Simulation summary

Formula, Symmetry, Case, Theory, Remark, Result
S at the Σ9 symmetric tilt GB in fcc Rh with boundary plane (114) and tilt axis [11̄0], -, "on Rh sites, solute coverage 0.82 atoms/nm²", LAK + Landauer transport, the same calculation in r2SCAN missed its lab check on pure metals' clean boundaries; may not be converged, ΔRA relative to the clean boundary 0.049 fΩ m²; ASR (area-specific resistance) 0.448 fΩ m²; 1 − T̄ (T̄ = mean electron transmission probability) 51.7 %; Landauer conductance divided by cross-sectional area 1.155 ×10¹⁵ S/m²
A-type La₂O₃, -, "substitutional Fe on the La site, Q = +2, S = 7/2, point group ~Cs", r2SCAN on HSE06 geometries, -, net spin magnetization summed over all Fe sites 4.07 electrons; net spin magnetization summed over all La sites 0.03 electrons; net spin magnetization summed over all O sites 2.90 electrons
a single Co adatom at a close-packed step of Pt(100), -, -, transition-state theory on r2SCAN+rVV10, this method missed its lab check on barriers, single-path rate of terrace migration by hopping at 25 °C 2.5e-05 s⁻¹; single-path rate of terrace migration by hopping at 100 °C 0.075 s⁻¹; single-path rate of terrace migration by hopping at 250 °C 680 s⁻¹; single-path rate of terrace migration by hopping at 400 °C 110000 s⁻¹
w-AlN, -, "substitutional Ga on the Al site neighboring substitutional Ge on the Al site, charge 0, spin 1/2, about Cs symmetry, nucleus: Al with 4 N at 1.89 to 1.91 Å, 2.93 Å from the atom with the most spin, mean of 2 alike", PBEsol on HSE06 geometries, this charge is never the stable one, e²qQ/h of ²⁷Al -1.66 MHz; spin density integrated over the atom's Voronoi cell 0.023 electrons
TaP (tantalum phosphide), I4₁md, "substrate-free layer, 3.04 nm thick, parallel to the (112) plane, asymmetric slab of 28 atomic layers, Ta-terminated top surface, T = 300 K, transport along [111̄]", RPBE on rescaled r2SCAN geometries, not checked against measurements; functionals differ widely on its moments, Sharvin conductance per unit width with EF shifted by -0.2 eV 4.07 G₀/nm; Sharvin conductance per unit width with EF shifted by -0.1 eV 4.17 G₀/nm; Sharvin conductance per unit width with EF shifted by +0.1 eV 4.19 G₀/nm; Sharvin conductance per unit width with EF shifted by +0.2 eV 5.13 G₀/nm
"gallium zinc oxide (amorphous, 2 Ga per 1 Zn)", -, "O atom (bonded to 3 Ga; 4.00 Å from the defect) at an O vacancy holding two H (charge 0; as two H on metals; the missing O was bonded to 2 Ga and 1 Zn; nearest metals Ga at 1.7 Å, Zn at 1.8 Å, Ga at 2.1 Å, Ga at 3.0 Å and Ga at 3.3 Å)", r2SCAN, such values missed their lab check; a learned potential made the glass, ¹⁷O quadrupole coupling constant (C_Q) 5.08 MHz; quadrupolar asymmetry 0.86
near-interface Si dangling bond with one Ge and two Si back-bonds at SiO₂-covered Si₀.₇₅Ge₀.₂₅(110) strained to Si, -, "0.8 Å into the Si0.75Ge0.25 from interface 2, total charge +1, reaction: Si-H + H on an anion → bare Si + H2", HISS, one path at one site in one model; the H2 is bound to the site; the reactants have a lower arrangement; the same calculation in HSE06 missed its lab check, "E(initial) − E(neutral DB) − E(H₂, gas) − E(hole at Si₀.₇₅Ge₀.₂₅ VBM) -0.42 eV"
monoclinic ZrO2, P21/c, "Mg on Zr's site next to Ti on Zr's site, charge 0, atom: O with 1 O at 1.50 Å, 1 Mg at 2.04 Å and 1 Zr at 2.22 Å, 2.0 Å from the defect", r2SCAN ΔSCF, such values missed their lab check, ΔEB(O 1s) relative to the same site in the perfect lattice 2.23 eV; O 1s binding energy minus its site-averaged value in the defect-free lattice 2.01 eV; initial-state contribution to the O 1s core-level shift relative to the same site in the perfect crystal 1.96 eV; final-state relaxation contribution to the O 1s BE shift from the perfect-lattice value at the same site 0.27 eV